Simulation summary

Crystal & Symmetry & Method & ΔH$_{f}$ [eV atom⁻¹] \\
\hline
monoclinic Hf$_{2}$Nb$_{2}$C$_{3}$ & No. 12 & r²SCAN & -0.9 \\
Sb2TeI & R-3m & r²SCAN+rVV10 & -0.2 \\